crystal	space group	functional	result
Li$_{4}$MnV$_{3}$(PO$_{4}$)$_{4}$	Pm	r²SCAN+U	hole mass (along b) 5.0 m_e
C$_{7}$H$_{15}$N$_{3}$O$_{6}$	P1	r²SCAN+rVV10	hole mass (at 4° from a) 2.0 m_e; hole mass (at 20° from b) 18 m_e